Simulation summary

| compound | system | functional | remark | ¹⁷O quadrupolar coupling constant C_Q [MHz] |
|---|---|---|---|---|
| low-density non-crystalline InGaZnO4 (mass density 5.53 g/cm³) | O atom (bonded to 2 Ga and 1 Zn at 1.89 to 1.97 Å), undefected host, quenched structure no. 7 | HSE06 on r2SCAN geometries | such values missed their lab check; a learned potential made the glass | 5.25 |